* RhNaSSe (R3m): r2SCAN meta-GGA average κL at 300 K 6.793 W/m·K, lattice contribution to the thermal conductivity normal to the c axis at 300 K 9.359 W/m·K, isotopically pure lattice thermal conductivity κ_pure at 300 K, averaged over x, y and z 6.877 W/m·K
* Hg5Se4Te (R3m): HISS calculated VBM–CBM gap 0.0 eV
* PtZrHfSe6 (P3m1), +3.38% shear, axes [11-20] and [1-100]: r²SCAN+D3(BJ) average nearest-neighbour interatomic distance 2.608 Å, shortest bond length from Zr to its first coordination sphere 2.667 Å, maximum distance from Zr to its first-shell neighbors 2.697 Å
* SnZn2GeN4 (I-4): HSE06 hybrid DFT elastic tensor component C13 137.7 GPa, elastic tensor component C33 240.8 GPa, elastic tensor component C44 126.7 GPa, Hill-averaged Poisson ratio 0.281, vL (polycrystal) 6.683 km s⁻¹, S-wave velocity of the polycrystalline material 3.688 km s⁻¹
* AlB4N5 (I-4m2), at 2.5 GPa: r²SCAN50 calculated lowest direct band-gap energy E_dir 8.151 eV
* V2NbHfC4 (Pmm2): DFT (PBEsol) bulk modulus K 294 GPa
* rhombohedral Sb2Te3, +1.6% uniaxial deformation along [1-100], cell otherwise fixed: HSE06+D3(BJ) (remark: doubtful: the gap is so narrow that the bands may be crossed or inverted) calculated VBM–CBM gap 0.1 eV; vs measured: unstrained Sb2Te3 (tetradymite, R-3m): band gap 0.3 eV (298 K)
* La2Pt2Zn (C2/m): DFT (PBEsol) calculated VBM–CBM gap 0.0 eV
* Heusler InCu2Zr: PET-OMAD-S (machine-learned potential) softest optical mode frequency at q = 0 (negative if unstable) 130.5 cm⁻¹
* HgTi (Pmma), in the unit cell of TiAu: MS-B86bl near-Fermi-level density of states (DOS, window half-width ≈ 0.2 eV) 1.109 states/eV per atom, average Fermi velocity 2.324 10⁵ m/s
* Zn2SeTe (P-4m2), [001] axis strained uniaxially by +1.5%: DFT (PBEsol) calculated lowest direct band-gap energy E_dir 0.865 eV; vs measured: unstrained ZnSe0.5Te0.5 (alloy, F-43m): band gap 2.12 eV
* NiIr (Pm-3m), in the unit cell of IrAl: vdW-DF2 (remark: without LO-TO splitting) highest optical phonon frequency at Γ 172 cm⁻¹
* CuPdRhZr (Pmmm), in the unit cell of ZrRhPdAu: DFT (PBEsol) near-Fermi-level density of states (DOS, window half-width ≈ 0.2 eV) 0.279 states/eV per atom, average Fermi velocity 3.155 10⁵ m/s
* RbK3F8 (Immm): r2SCAN meta-GGA ΔEf -1.8 eV/atom
* AlB7N8 (P3m1), (0001) biaxial strain, ε = +0.5%: r2SCAN meta-GGA strain energy Es 0.781 meV atom⁻¹, direction-averaged in-plane stress σip (positive for tension) 4.532 GPa
* Ti3S2Se3Te (P3m1), +3.6% shear, axes [11-20] and [1-100]: r²SCAN+rVV10 softest optical mode frequency at q = 0 (negative if unstable) 23.04 cm⁻¹
* Ta2GaB (Cm): r²SCAN+D3(BJ) near-Fermi-level density of states (DOS, window half-width ≈ 0.4 eV) 0.295 states/eV per atom
* Ag2AcBS4 (I222), [100] axis strained uniaxially by -3.6%: HSE06 hybrid DFT average volume per atom 20 A^3/atom
* CaAu2As2 (I4/mmm): MACE-MPA-0 (machine-learned potential) (remark: doubtful: it relaxed to a cell whose proportions differ from the given one's by over 8%; without LO-TO splitting) highest optical phonon frequency at Γ 193 cm⁻¹
* MnFeAgAl3 (I4/mmm): DFT (PBEsol) average volume per atom 13 A^3/atom
* InBNP (Pmc21): MACE-MPA-0 (machine-learned potential) (remark: without LO-TO splitting) highest optical phonon frequency at Γ 660 cm⁻¹
* InTa3 (Cmmm): optB86b-vdW near-Fermi-level density of states (DOS, window half-width ≈ 0.2 eV) 0.899 states/eV per atom, average Fermi velocity 3.987 10⁵ m/s
* Ga4LaSr (I-4m2), in the unit cell of SrLaSi4: r2SCAN meta-GGA average nearest-neighbour interatomic distance 2.616 Å, avg. NN distance at the Ga site (3 neighbors) 2.422 Å
* Rh2RuCuTa8 (I4/mmm), in the unit cell of Zr8CuRuRh2: PET-MAD-S 1.6 (machine-learned potential) softest optical mode frequency at q = 0 (negative if unstable) -84.76 cm⁻¹